Cu6TaNbSe8 [F-43m] by DFT-r2SCAN => distance between the nearest tantalum and selenium atoms 2.44 Å, distance between the nearest copper and selenium atoms 2.45 Å, distance between the nearest niobium and selenium atoms 2.45 Å
AgAuF5 [P-1] by DFT-r2SCAN => distance between the nearest gold and fluorine atoms 1.93 Å, distance between the nearest silver and fluorine atoms 2.02 Å
monoclinic ordered HfSe1.5S1.5 [Pm, monoclinic] by r2SCAN+rVV10 => S–S nearest-neighbor distance 2.09 Å, distance between the nearest selenium and sulfur atoms 2.23 Å, distance between the nearest hafnium and sulfur atoms 2.59 Å, distance between the nearest hafnium and selenium atoms 2.71 Å
trigonal CrAg2O2 [P-3m1, trigonal] by DFT-r2SCAN => distance between the nearest chromium and oxygen atoms 1.97 Å, distance between the nearest silver and oxygen atoms 2.22 Å
Cu2HgSiTe2Se2 [C2] by r2SCAN+rVV10 => distance between the nearest silicon and selenium atoms 2.31 Å, distance between the nearest copper and selenium atoms 2.40 Å, distance between the nearest silicon and tellurium atoms 2.53 Å, distance between the nearest mercury and selenium atoms 2.72 Å
orthorhombic Cu2RbBr3 [Cmcm, orthorhombic] by r2SCAN+rVV10 => distance between the nearest copper and bromine atoms 2.41 Å, distance between the nearest rubidium and bromine atoms 3.44 Å
Sr4MnF10 [I4/m] by r2SCAN+U => distance between the nearest manganese and fluorine atoms 2.33 Å, distance between the nearest strontium and fluorine atoms 2.47 Å
AgBiTeSe [P63mc] by r2SCAN+rVV10 => distance between the nearest silver and selenium atoms 2.58 Å, distance between the nearest silver and tellurium atoms 2.81 Å, distance between the nearest bismuth and selenium atoms 2.90 Å
rhombohedral RbBe2BO3F2 [R32, rhombohedral] by DFT-r2SCAN => distance between the nearest boron and oxygen atoms 1.37 Å, distance between the nearest beryllium and fluorine atoms 1.53 Å, distance between the nearest rubidium and fluorine atoms 2.83 Å
cubic SnHfBa2O6 [Fm-3m, cubic] by DFT-r2SCAN => distance between the nearest tin and oxygen atoms 2.07 Å, distance between the nearest hafnium and oxygen atoms 2.08 Å, distance between the nearest barium and oxygen atoms 2.94 Å
rhombohedral PtBa4O6 [R-3c, rhombohedral] by DFT-r2SCAN => distance between the nearest platinum and oxygen atoms 2.09 Å, distance between the nearest barium and oxygen atoms 2.62 Å
trigonal SrLi2SiO4 [P3_121, trigonal] by DFT-r2SCAN => distance between the nearest silicon and oxygen atoms 1.64 Å, distance between the nearest lithium and oxygen atoms 1.94 Å, distance between the nearest strontium and oxygen atoms 2.55 Å
TmCrTeO6 [P-31c] by r2SCAN+U => distance between the nearest tellurium and oxygen atoms 1.93 Å, distance between the nearest chromium and oxygen atoms 1.99 Å, distance between the nearest thulium and oxygen atoms 2.25 Å
tetragonal AlSbO4 [I4_1md, tetragonal] by DFT-r2SCAN => distance between the nearest aluminum and oxygen atoms 1.90 Å, distance between the nearest antimony and oxygen atoms 1.95 Å
orthorhombic Al2SeO6 [Pnnm, orthorhombic] by DFT-r2SCAN => distance between the nearest selenium and oxygen atoms 1.75 Å, distance between the nearest aluminum and oxygen atoms 1.86 Å
cubic HfNa8Sb4 [Fd-3m, cubic] by r2SCAN+rVV10 => distance between the nearest hafnium and antimony atoms 2.78 Å, distance between the nearest sodium and antimony atoms 3.16 Å, distance between the nearest sodium and hafnium atoms 3.18 Å
monoclinic NH4Fe(HCO2)Cl2 [C2/c, monoclinic] by r2SCAN+U+rVV10 => distance between the nearest nitrogen and hydrogen atoms 1.03 Å, distance between the nearest hydrogen and carbon atoms 1.10 Å, distance between the nearest carbon and oxygen atoms 1.26 Å, distance between the nearest iron and oxygen atoms 2.08 Å, distance between the nearest hydrogen and chlorine atoms 2.40 Å
Sb2OSeS [C2/m] by r2SCAN+rVV10 => distance between the nearest antimony and oxygen atoms 2.02 Å, distance between the nearest antimony and sulfur atoms 2.44 Å, distance between the nearest antimony and selenium atoms 2.63 Å
rhombohedral Ag3PO4 [R3c, rhombohedral] by DFT-r2SCAN => distance between the nearest phosphorus and oxygen atoms 1.54 Å, distance between the nearest silver and oxygen atoms 2.24 Å
Sb2Se3 [P21/m] by r2SCAN+rVV10 => distance between the nearest antimony and selenium atoms 2.61 Å
monoclinic Cr3KO8 [C2/m, monoclinic] by r2SCAN+U => distance between the nearest chromium and oxygen atoms 1.60 Å, distance between the nearest potassium and oxygen atoms 2.78 Å
monoclinic FeKS2 [C2/c, monoclinic] by DFT-r2SCAN => distance between the nearest iron and sulfur atoms 2.23 Å, distance between the nearest potassium and sulfur atoms 3.32 Å
ABW-type AlCsSiO4 by DFT-r2SCAN => distance between the nearest silicon and oxygen atoms 1.61 Å, distance between the nearest aluminum and oxygen atoms 1.73 Å, distance between the nearest cesium and oxygen atoms 3.11 Å
tetragonal Zn3Pt [I4/mmm, tetragonal] by DFT-r2SCAN => distance between the nearest platinum and zinc atoms 2.64 Å, Zn–Zn nearest-neighbor distance 2.64 Å
monoclinic HgCu2SiSe2S2 [C2, monoclinic] by DFT-r2SCAN => distance between the nearest silicon and sulfur atoms 2.16 Å, distance between the nearest copper and sulfur atoms 2.28 Å, distance between the nearest silicon and selenium atoms 2.30 Å, distance between the nearest mercury and sulfur atoms 2.61 Å
Na2Ni3(PO4)2(OH)2 [C2/m] by r2SCAN+U => distance between the nearest hydrogen and oxygen atoms 0.97 Å, distance between the nearest phosphorus and oxygen atoms 1.53 Å, distance between the nearest nickel and oxygen atoms 1.95 Å, distance between the nearest sodium and oxygen atoms 2.50 Å
monoclinic SnTi3O8 [P2, monoclinic] by DFT-r2SCAN => distance between the nearest titanium and oxygen atoms 1.85 Å, distance between the nearest tin and oxygen atoms 2.02 Å
trigonal MgBa3Si2O8 [P-3, trigonal] by DFT-r2SCAN => distance between the nearest silicon and oxygen atoms 1.61 Å, distance between the nearest magnesium and oxygen atoms 2.11 Å, distance between the nearest barium and oxygen atoms 2.56 Å
tetragonal Al2CS [I-42d, tetragonal] by DFT-r2SCAN => distance between the nearest aluminum and carbon atoms 1.95 Å, distance between the nearest aluminum and sulfur atoms 2.38 Å
Rb2NiF6 [Fm-3m] by r2SCAN+U => distance between the nearest nickel and fluorine atoms 1.78 Å, distance between the nearest rubidium and fluorine atoms 2.99 Å
monoclinic ZrCu2Ba2S5 [C2/m, monoclinic] by DFT-r2SCAN => distance between the nearest copper and sulfur atoms 2.30 Å, distance between the nearest zirconium and sulfur atoms 2.58 Å, distance between the nearest barium and sulfur atoms 3.05 Å
orthorhombic ZnCaSrAs2 [Cmc2_1, orthorhombic] by r2SCAN+rVV10 => distance between the nearest zinc and arsenic atoms 2.53 Å, distance between the nearest calcium and arsenic atoms 2.89 Å, distance between the nearest strontium and arsenic atoms 3.10 Å